Simulation summary

Task: estimate the rMS-RPBEl result for a neutral aluminum vacancy defect (v_Al) (site 2 of 3) in Y2NiAl8 in No. 123 (33-atom cell).
Answer: density of states within about 0.4 eV of the Fermi energy 0.323 states/eV per atom

Q: What does PBEsol give for bismuth at the germanium position (Bi_Ge) in a sheet of Ge2AlTaO6 (1 in 6) (remark: doubtful)?
A: The CBM depth below vacuum is 3.09 eV.

Q: What does PET-OMAD-S (machine-learned potential) give for Pt2ZnGe2 in No. 164?
A: The E_form is -0.37 eV per atom.

Q: What does PBEsol give for a neutral radium vacancy defect (v_Ra) in Li2RaSiS4 in No. 121 (32-atom cell, from the pure elements) (remark: doubtful)?
A: The defect formation energy is 7.25 eV.

In experiments on undoped CaCl2 (Pnnm), the band gap is 10.5 eV (single crystal, XPS and quantum yield).
Task: estimate the PBE0 result for Y substituting for Ca in CaCl2 in P42/mnm (1 in 8).
Answer: theoretical widest gap in the density of states around E_F 5.484 eV, theoretical electronic gap between occupied and empty levels 1.923 eV, net μ_spin per cell 1 μ_B and highest spin moment of any atom 0.519 μ_B

Task: estimate the r2SCAN result for silicon at the gallium position (Si_Ga) (site 2 of 3) in Ba2PtPd3Ga4 in No. 21 (1 in 12).
Answer: ΔE_sub 0.21 eV

Task: estimate the HSE12s result for lanthanum at the calcium position (La_Ca) in CaTaAs2 in No. 166 (1 in 7).
Answer: density of states within about 0.4 eV of the Fermi energy 0.367 states/eV per atom

Task: estimate the LDA result for a (100)-oriented ZrAu2Al2 surface in No. 129 (8.1 Å film).
Answer: density of states within about 0.2 eV of the Fermi energy 0.653 states/eV per atom

Task: estimate the r2SCAN+SOC result for Ca2YAu3 in No. 12.
Answer: density of states within about 0.4 eV of the Fermi energy 0.535 states/eV per atom

Q: What does r2SCAN-L give for a (010)-oriented PtGeTe surface in No. 29 (12.6 Å film)?
A: The ionization potential (IP) is 5.01 eV.

Task: estimate the SevenNet-0 (machine-learned potential) result for Hf4Zr3C2N5 in No. 107.
Answer: Hill shear modulus 115.4 GPa, modulus of elasticity (Hill average) 300.3 GPa, C11 395.9 GPa, C12 212.6 GPa, C13 141.7 GPa and C33 480.9 GPa

Q: What does AM05 give for Pb substituting for Al (site 2 of 2) in InGaAlSb3 in Pm (1 in 4) (remark: doubtful: it includes the strain energy of another functional's geometry)?
A: The ΔE_sub is 0.78 eV.